Crystal; Symmetry; System; Theory; Remark; Work function [eV]; measured
(112̄0)-oriented Si₃C surface; R3m; 4.9 Å slab; WC; -; 5.0; -
CrMn₂O₆; -; atomically thin sheet; WC; -; 7.2; -
wilkmanite (Ni3Se4); C2/m; (001) surface, 15.8 Å film; DFT (PBEsol); -; 5.2; -
(0001)-oriented VAlBi surface; P3₁12; 7.2 Å slab; vdW-DF-cx; -; 3.9; -
titanium diselenide; -; atomically thin sheet; DFT (PBEsol); -; 5.3; -
NbSSe; -; neutral vacancy on the sulfur sublattice in a sheet, 36-atom simulation cell; DFT (PBEsol); doubtful; 5.4; -
(001)-oriented PtCu₂ surface; I4/mmm; 14.7 Å slab; DFT-LDA; -; 4.8; -
(001)-oriented LiGe surface; I4₁/amd; 17.1 Å slab; DFT (PBE); -; 3.1; -
(100)-oriented La₃Sc surface; Imm2; 7.2 Å slab; optB88-vdW; -; 3.0; -
(001)-oriented fcc iridium surface; Fm3̄m; 7.7 Å slab; AM05; -; 5.6; work function = 5.67 eV (fcc, single crystal, (001) face)
(100)-oriented Ga₃As₂Bi surface; I4̄m2; 6.3 Å slab; PBEsol+D3(BJ); -; 4.4; -
Sb₃GaSe₄Te₂; -; neutral antimony antisite on the tellurium site (site 2 of 2) in a sheet, 20-atom simulation cell; DFT (PBE); doubtful; 4.8; -